We ran r2SCAN meta-GGA on monoclinic Ni6AuZn5 (#10) and found that its reflectivity at 450 nm is 44 %, its reflectivity at 550 nm is 56 %, its reflectivity at 633 nm is 61 % and its reflectivity at 650 nm is 62 %. When monoclinic Fe2SnCl8 (#12) is calculated with r²SCAN+U+rVV10, the net magnetic moment μ is 0.0 μ_B/atom.